Simulation summary

ordered K$_{1.5}$Na$_{1.5}$Bi (space group P-4m2) by r2SCAN+rVV10, Reuss's bound at 300 K => bulk modulus in the Reuss approximation at 300 K using r²SCAN with van der Waals corrections 15.6 GPa